According to MACE-MPA-0 (machine-learned potential), Cu1 Mo1 Nb2 Ru4 (P4/mmm) (remark: doubtful: it relaxed to a cell whose proportions differ from the given one's by over 8%; without LO-TO splitting) has a highest phonon wavenumber at q = 0 (without LO–TO splitting) of 226 cm^-1.
According to r²SCAN+D3(BJ), Ga1 Sb1 Se1 Te2 (C2/m) has a crystallographic density D_x of 5.632 g/cc, an average nearest-neighbour interatomic distance of 2.580 Å, a lattice parameter a of 21.66 Å, a unit-cell parameter b of 4.186 Å, a c of 6.841 Å and a β angle of the conventional unit cell of 92.16 deg.
According to HSE06+D3, O4 Ru1 (C2/c) has an average volume per atom of 16 Å³ per atom.
According to PBEsol, Li2AlF5 (P4/mmm) has a calculated electronic band gap of 6.0 eV.
At the SevenNet-0 (machine-learned potential) level, F1 La1 Se1 (R-3m) shows an elastic stiffness coefficient c44 of 10.11 GPa, a polycrystalline Poisson's ratio ν (Hill average) of 0.368, an aggregate compressional wave velocity V_P of 4.085 km s⁻¹, a polycrystalline transverse sound velocity of 1.869 km s⁻¹ and a Debye temperature from elastic wave velocities of 213.9 K.
According to PBEsol, NiCu2In4 (R-3m) (+1% biaxial strain in the (0001) plane) (remark: without LO-TO splitting) has a highest phonon wavenumber at q = 0 (without LO–TO splitting) of 248 cm^-1.
At the PBEsol level, Mg2Hg2TeSe3 (Cm) shows a polycrystalline transverse sound velocity of 1.538 km s⁻¹ and a Debye temperature from elastic wave velocities of 168.0 K.
According to PET-OMat-S (machine-learned potential), HP3-SiS2 (uniaxial strain ∥ [100]: +0.5%) has a lowest zone-centre optic mode frequency (negative when imaginary) of 107.0 cm^-1.
According to LDA, Cd1 Mg2 Te4 Zn1 (Pm) has a hole effective mass m_h* harmonically averaged over directions of 0.301 m_e.
At the r²SCAN+rVV10 level, C1 Cd1 Hf2 (R3m) shows a N(E) within ~0.2 eV of E_F of 0.488 states/eV per atom and a mean magnitude of the group velocity on the Fermi surface of 4.200 10⁵ m/s.
According to PBEsol, Ga2 In5 P3 Sb4 (R3m) has an elastic stiffness coefficient c44 of 22.08 GPa, a polycrystalline Poisson's ratio ν (Hill average) of 0.304, an empirically predicted hardness H_V of 3.444 GPa, an aggregate compressional wave velocity V_P of 3.911 km s⁻¹, a polycrystalline transverse sound velocity of 2.075 km s⁻¹ and a Debye temperature from elastic wave velocities of 224.8 K.
At the LDA level, Hf1 N2 O1 Zr1 (I4mm) (+1.5% strain along the [110] axis, no transverse cell relaxation) shows a strain energy per atom of 3.628 meV atom⁻¹ and a σ_uniaxial (tensile > 0) of 4.526 GPa.